Simulation summary

According to r2SCAN+rVV10, TaCl5 adsorbate on a fluorinated α-Al2O3(0001) slab, 15.3 bridging F atoms/nm² (coverage 0.73 per nm², intact) has a shortest nonbonded distance from adsorbate Ta to surface F of 3.62 Å and a largest change in Ta-Cl bond length on adsorption of 0.046 Å.